Simulation summary

La₂Rh₄FeP₃ (lanthanum rhodium iron phosphide) in P-4m2, no. 115
functional: revTPSS
remark: doubtful: it includes the strain energy of another functional's geometry
enthalpy of formation: -0.95 eV per atom

Pd₉AgBi₂ intermetallic in P4/mmm, no. 123
functional: r²SCAN-L
remark: doubtful: it includes the strain energy of another functional's geometry
enthalpy of formation: -0.17 eV per atom

Co₂Pt₃Ni₂ intermetallic in R3m, no. 160
functional: DFT (PBEsol)
enthalpy of formation: 0.02 eV per atom

rocksalt InAs in Fm-3m, no. 225
functional: RPA@r²SCAN
enthalpy of formation: -0.10 eV per atom
experiment: InAs (F-43m): formation enthalpy = -58.6 kJ/mol (298 K)

Pt₄Ag₂Se₃S₃ in P3m1, no. 156
functional: MACE-MPA-0 (machine-learned potential)
enthalpy of formation: -0.31 eV per atom

Ti₄MnAu₃ intermetallic in P4/mmm, no. 123
functional: hybrid DFT (HSE06)
remark: doubtful: it includes the strain energy of another functional's geometry
enthalpy of formation: -0.23 eV per atom

In₂Zr₂Se₃S₃ in Pm, no. 6
functional: DFT (r2SCAN)
enthalpy of formation: -1.07 eV per atom

LiO₂I in C2/c, no. 15
functional: AM05
remark: doubtful: it includes the strain energy of another functional's geometry
enthalpy of formation: -0.79 eV per atom

K₂Se₅ (potassium selenide) in C2/m, no. 12
functional: PET-MAD-S 1.6 (machine-learned potential)
enthalpy of formation: -0.71 eV per atom

ScMnRh₂ intermetallic in P4/mmm, no. 123
functional: WC
remark: doubtful: it includes the strain energy of another functional's geometry
enthalpy of formation: -0.58 eV per atom

HfZnGa₂ intermetallic in P4/mmm, no. 123
functional: DFT (PBEsol)
enthalpy of formation: -0.43 eV per atom

Mn3Au4In in I4/mmm
functional: mBEEF
remark: not the ground state; doubtful: it includes the strain energy of another functional's geometry
enthalpy of formation: -0.33 eV per atom

Pb₃Mg₂S₅ (lead magnesium sulfide) in I4/mmm, no. 139
functional: r²SCAN+rVV10
remark: doubtful: it includes the strain energy of another functional's geometry
enthalpy of formation: -1.03 eV per atom

AlGaN2 in P3m1, P3m1 order with 12% unlike pairs
functional: WC
remark: doubtful: it includes the strain energy of another functional's geometry
enthalpy of formation: -0.98 eV per atom

GaAlBP₃ in Cm, no. 8
functional: DFT (r2SCAN)
enthalpy of formation: -0.43 eV per atom

MnCo₂PtNi₄ intermetallic in P4/mmm, no. 123
functional: MACE-MPA-0 (machine-learned potential)
enthalpy of formation: -0.03 eV per atom